First-principles data

r2SCAN+rVV10 predicts that TlHg2PaCl6 (Fm-3m) has a calculated spin-orbit-corrected direct band-gap energy of 1.30 eV.